r2SCAN molecular dynamics run on Cl-terminated Si(100)-(2×1) (one Cl per dimer atom), one impact of a neutral 50 eV Ar atom, incident at 75° from the normal, on a line that passes 0.97 Å from Cl 1.9 Å above the top and 0.70 Å from Cl 1.9 Å above the top, slab at 0 K, at the moment of the greatest force on the projectile (remark: one trajectory, not a mean) finished: force on the projectile = 17.5 eV/Å, distance from the projectile to the nearest Cl atom = 1.86 Å, depth of the projectile (below the host's highest atom, negative above it) = -3.66 Å, kinetic energy of the projectile = 41.87 eV
r2SCAN molecular dynamics run on bare W(100), one impact of a neutral 25 eV He atom, incident along the normal, on a line that passes 1.08 Å from W at the top and 1.44 Å from W 1.5 Å below the top, slab at 0 K, at the moment of the greatest force on the projectile (remark: one trajectory, not a mean) finished: force on the projectile = 66.1 eV/Å, distance from the projectile to the nearest W atom = 1.08 Å, depth of the projectile (below the host's highest atom, negative above it) = 0.47 Å, kinetic energy of the projectile = 5.88 eV
r2SCAN molecular dynamics run on bare Pt(111), one impact of a neutral 4 eV Xe atom, incident at 45° from the normal, on a line that passes 1.30 Å from Pt at the top and 0.93 Å from Pt at the top, slab at 0 K, at the moment of the greatest force on the projectile (remark: one trajectory, not a mean) finished: force on the projectile = 5.8 eV/Å, distance from the projectile to the nearest Pt atom = 2.34 Å, depth of the projectile (below the host's highest atom, negative above it) = -1.96 Å, kinetic energy of the projectile = 1.77 eV